hybrid DFT (HSE06) gives the (010) surface of PtNiCu6 (C2/m) (7.3 Å film) (remark: doubtful) a density of electronic states g(E) within roughly 0.2 eV on either side of the Fermi level of 0.280 states/eV per atom.
hybrid DFT (HSE06) predicts that the point defect Ag_{Ti} (site 1 of 2) in hexagonal BaTiO3 (P6_3/mmc) (on 1 of 6 sublattice sites) (remark: doubtful: it includes the strain energy of another functional's geometry) has a substitution energy E_sub of 12.66 eV.
hybrid DFT (HSE06) gives K4Ag2SbBi (Amm2) a computed bandgap of 1.48 eV.
DFT (LDA) predicts that ScNiPt3Au (R3m) (remark: doubtful: it includes the strain energy of another functional's geometry) has an enthalpy of formation of -0.57 eV atom⁻¹.
DFT (r2SCAN) predicts that Pt2Ti2SiGe (P4mm) has a density of electronic states g(E) within roughly 0.4 eV on either side of the Fermi level of 0.462 states/eV per atom.
hybrid DFT (HSE06) gives the point defect Va_{Ni}^{0} (12-fold site) in Ni6Zn2C (P4/mmm) (36-atom cell, chemical potentials of the pure elements) (remark: doubtful: it includes the strain energy of another functional's geometry) a ΔEf of 1.32 eV.
PET-MAD-S 1.6 (machine-learned potential) gives Fr4HgAsP (P21/m) a G_VRH of 6.32 GPa, a polycrystalline Young's modulus (Hill) of 16.69 GPa, an ω_max(Γ) of the simulation cell of 336.9 cm^-1, an alloy formation enthalpy from the R-3m parent compounds Fr4HgP2 and Fr4HgAs2 of -1.527 meV per atom, a Poisson's ratio from the Hill-averaged bulk and shear moduli of 0.320 and a longitudinal acoustic velocity (polycrystalline average) of 1.982 km/s.
EAM (force field) predicts that the (010) surface of Ti2W (P21/m) (8.9 Å film) has a surface formation energy of 1.67 J m⁻².
r²SCAN+D3(BJ) predicts that WReSSe3 (Pmn2_1) has a lattice constant a of 3.222 Å, a unit-cell parameter b of 5.611 Å, a length of lattice vector c of 12.93 Å, a ρ of 9.077 g cm⁻³, an avg. NN distance rNN of 2.456 Å and an average interlayer spacing of 6.466 Å.
hybrid DFT (HSE06) gives a neutral O vacancy (site 1 of 3) in KCr3O8 (P-1) (36-atom cell) a largest host-atom relaxation distance of 0.374 Å.
DFT-PBEsol gives Zn4SSeTe2 (Amm2) an enthalpy of formation of -0.52 eV atom⁻¹.
hybrid DFT (HSE06) predicts that the (10-10) surface of InBiSe2 (R-3m) (3.7 Å film) (remark: doubtful: it includes the strain energy of another functional's geometry) has a surface formation energy of 0.37 J m⁻².
LAK gives Br substituting for O (site 1 of 2) in NiB2O4 (C2/c) (12.5% Br) (remark: not the ground state) a total magnetization of the cell of 3 μ_B and a maximum site-projected spin moment of 1.416 μ_B.
HISS predicts that AgCu4F8 (C2/m) has a maximum site-projected spin moment of 0.797 μ_B.
hybrid DFT (HSE06) gives Fe13Ir3 (P4/mmm) a magnetic moment per atom of 2.59 μ_B/atom.
DFT-PBEsol predicts that VWO5 (P4/n) has a magnetic moment per atom of 0.14 μ_B/atom.